TaAs [I4₁md], isolated 1.17 nm thick (001) slab, 8 atomic layers, unlike faces with the top one Ta-terminated, with 8.4 H atoms/nm² adsorbed in an ordered layer on the top face
functional: r²SCAN
remark: this method missed its lab check on elements' work functions
work function Φ averaged over both faces: 5.23 eV

the first transition state in the aqueous cleavage of the Si-O bond of Si(OH)3-OSi(OH)3 (a cluster model of SiO2) by H3PO4, 4 further explicit waters, etchant at 1 mol/L, associative path; at this point: Si-O forms and H transfer
functional: B3LYP-D4/C-PCM
r(Si–O_leaving): 1.626 Å
magnitude of the imaginary vibrational frequency: 146 1/cm
silicon–oxygen separation along the forming bond: 2.290 Å
angle between the forming bond and the leaving-group bond: 84 deg

zinc-blende GaAs [F-43m], interstitial Pt, charge +1, spin 1/2, about C1 symmetry, nucleus: As with 4 Ga at 2.45 to 2.46 Å, 3.77 Å from the atom with the most spin
functional: r²SCAN on HSE06 geometries
remark: the isotropic part lacks core polarization; in a test radical the isotropic part was over 25% off the all-electron value
⁷⁵As isotropic hyperfine coupling constant a_iso: 24.3 MHz
⁷⁵As anisotropic hyperfine constant b (A∥ = a + 2b): 6.51 MHz

subsurface O migration toward the (101̄0) surface of Ru, the most weakly bound atom of an adsorbed layer of 10.1 O atoms/nm² (7 per cell), with the others left on the surface, from its most stable site up to 2.15 Å deep to that on the surface
functional: r²SCAN+rVV10 on rescaled rev-vdW-DF2 geometries
remark: not checked against measurements; a lower route may have been missed; the saddle leads to a state with another adatom moved; not the effective barrier, as the route passes a lower minimum that would trap the atom
transition-state energy relative to the initial state, excluding zero-point energy: 0.32 eV

OsAl [Pm-3m], free-standing 0.42 nm thick (110) film, 2 atomic layers
functional: PBEsol on rescaled r²SCAN geometries
g(EF), electronic density of states per atom at the Fermi level: 1.10 states/(eV atom)

a-Ga₂O₃, Ga atom (with a share of the trapped electrons; neighbours O at 1.91, 2.01, 2.01, 2.09 and 2.13 Å; nearest metal Ga at 2.73 Å; 1.72 Å from the defect) at an O vacancy (charge 0; the missing O was bonded to 4 Ga; nearest metals Ga at 1.2 Å, Ga at 1.7 Å, Ga at 2.2 Å, Ga at 2.5 Å and Ga at 3.5 Å)
functional: r²SCAN
remark: not checked against measurements; a learned potential made the glass; with the core hole its sign may differ
Ga 1s XPS binding energy shift (initial-state approximation) referenced to the mean of all Ga sites in the defect-free film: -0.04 eV
initial-state contribution to the Ga 1s binding energy shift, referenced to the same atom with no defect present: 0.28 eV

alpha-quartz SiO₂, vacancy–magnesium complex (VO–MgSi), net spin 1 μB at charge -1 and 0 μB at charge -2, in a metastable form at charge -2
functional: HISS
remark: such values missed their lab check
PL band width W(0 K) for hole capture by the -2 state: 0.71 eV

gaseous La(allyl)3⁻, doublet, anion of: tris(allyl)lanthanum
functional: ωB97X-D3(BJ)
La Hirshfeld charge: 0.42 e
least positive Hirshfeld charge on one allyl ligand: -0.50 e
most positive Hirshfeld charge on one allyl ligand: -0.43 e
Hirshfeld atomic spin population of lanthanum: 0.58
lowest Hirshfeld spin population on one allyl ligand: 0.08
highest Hirshfeld spin population on one allyl ligand: 0.17

tetragonal (P42/nmc) ZrO2 with Sr on 3.12% of the cation sites, compensating vacancies on 1.56% of the O sites and uncompensated vacancies on 3.12% of the O sites, stress-free, one quasi-random Zr31SrO61 cell
functional: DFT-LDA
remark: the same calculation in r2SCAN+rVV10 missed its lab check
mean strain-clamped static permittivity, electronic plus ionic: 43.7
minimum principal static dielectric constant (clamped, constant strain): 23.0
intermediate principal value of the clamped static dielectric tensor: 53.7
largest principal static εr at constant strain: 54.3

cleavage of the Si-N bond of Si(NH₂)₂-NH in ring Si(NH₂)₂NH(SiH₂NH)₃, a cluster model of silicon nitride, by HF plus H₃O⁺ in water, 3 further explicit waters, etchant at 1 mol/L, its parts already together, associative path
functional: r²SCAN-D4/SMD//B3LYP-D4
remark: this method missed its lab check; another path, with a much lower barrier, may be taken instead; ωB97M-V's Si-N barriers are far below those from measured etch rates
activation free energy at 25 °C (largest rise from the reactants or any earlier minimum): 40.9 kJ/mol
log10 of the pseudo-first-order Eyring rate constant per bond in s⁻¹ at 25 °C and 1 mol/L preassociated etchant: 5.6

non-crystalline In–Ga–Zn oxide with [In]:[Ga]:[Zn] = 1:2:1, In atom (bonded to 4 O; to 5 O without the defect; 3.40 Å from the defect) at an O vacancy (charge 0; the missing O was bonded to 1 In, 1 Ga and 1 Zn; nearest metals In at 1.3 Å, Ga at 1.7 Å, Zn at 3.2 Å, In at 3.4 Å and Zn at 3.5 Å)
functional: HSE06 on r²SCAN geometries
remark: such values missed their lab check, which had only other elements; a learned potential made the glass; includes a lasting rearrangement of the glass
quadrupole coupling constant C_Q of ¹¹⁵In: -223 MHz

wurtzite ZnO with Co on 4.17% of the cation sites, stress-free, one quasi-random Zn46Co2O48 cell, uniform polarization reversal through the layered hexagonal structure
functional: GGA-PBEsol
remark: not checked against measurements; a structure has almost no gap, so the k-mesh may be too coarse
polarisation switching barrier: 121.8 meV per formula unit
reaction energy of polarization switching, E_final − E_initial, without dopant rearrangement: 0.0 meV per formula unit

SiO₂/strained-Si₀.₇₅Ge₀.₂₅(001) (in-plane lattice constant of Si), O atom (bonded to 2 Si at 1.59 to 1.70 Å with an angle of 163°; 2.4 Å from the defect's centre; 0.4 Å into the Si0.75Ge0.25 from the interface) at a Ge vacancy (charge -1; spin moment 1 μB; 2.1 Å into the Si0.75Ge0.25 from the interface) in a stack
functional: r²SCAN ΔSCF on HSE06 geometries
remark: atoms' shifts narrowly missed their lab check; one small model of the interface; the alloy is an ordered stand-in; the mean of any spin-split line
ΔBE (O 1s, same atom, with defect minus without): -1.18 eV

RhSi [Pnma], W migration by the interstitial mechanism, axes b < a < c
functional: r²SCAN
Bader charge on W in the most stable configuration: 0.56 e
m_W, lowest-energy state: 0.46 μ_B
relaxation volume in the lowest-energy state: 24.1 Å3
shortest W–Si interatomic distance in the most stable configuration: 2.47 Å
shortest W–Rh interatomic distance in the most stable configuration: 2.48 Å

Ti(NH3)CpCl adsorbed on N/Ti-terminated TiN(100)
functional: rev-vdW-DF2
remark: this method missed its lab check
formation energy referenced to solid Ti and gas-phase CH₄, HCl, NH₃ and H₂: 1.63 eV

bare Ag(111), Cl atom (in ClMoO2; bonded to Mo) of the adsorbed product of the step MoO2Cl2 → MoO2Cl* + Cl*, coverage 0.87 per nm²
functional: r²SCAN on r²SCAN+rVV10 geometries
remark: the product may have lower forms
Bader charge on Cl in the ground state: -0.51 e
final-state Bader charge of Cl, including the core-hole charge: 0.03 e
Bader electrons gained by the adsorbate upon core-hole creation (overestimates the charge transfer): 0.81